- Ta3W2Mo(100) surface (P2/m), film 11.2 angstroms in thickness: DFT (r2SCAN) specific surface energy 3.46 J/m2
- TiRuFeGe(110) surface (F-43m), film 10.4 angstroms in thickness: DFT (r2SCAN) (remark: doubtful: the cells may be in different spin or electronic states, so their differences needn't come from the stated change) specific surface energy 2.48 J/m2
- SrMgAgZn(11-20) surface (R3m), film 4.7 angstroms in thickness: BEEF-vdW (remark: doubtful: it includes the strain energy of another functional's geometry) specific surface energy 0.62 J/m2
- CaCu2As2(100) surface (P4/nmm), film 6.2 angstroms in thickness: DFT (r2SCAN) specific surface energy 0.79 J/m2
- In2SbBi(110) surface (I-42d), film 4.7 angstroms in thickness: DFT (r2SCAN) specific surface energy 0.32 J/m2
- HgZnS2 (Pna21), (010) surface, 11.9 Å film: r2SCAN+SOC (remark: doubtful: it includes the strain energy of another functional's geometry) specific surface energy 0.33 J/m2
- HfZr4N(110) surface (P-1), film 11.1 angstroms in thickness: DFT (PBEsol) specific surface energy 1.95 J/m2
- La2PTe(11-20) surface (R3m), film 8.5 angstroms in thickness: BEEF-vdW (remark: doubtful: it includes the strain energy of another functional's geometry) specific surface energy 0.93 J/m2
- barium chromate (BaCrO4) (I41/amd), (100) surface, film 3.9 angstroms in thickness: DFT (r2SCAN) specific surface energy 0.27 J/m2
- W7Ag (Cmmm), (100) surface, 7.9 Å film: PET-OMat-S (machine-learned potential) specific surface energy 3.23 J/m2
- LiZrRhSn(110) surface (F-43m), film 4.5 angstroms in thickness: N12 (remark: doubtful: it includes the strain energy of another functional's geometry) specific surface energy 1.85 J/m2
- NiAl2(100) surface (I4/mmm), film 8.0 angstroms in thickness: hybrid DFT (HSE06) (remark: doubtful: it includes the strain energy of another functional's geometry) specific surface energy 1.66 J/m2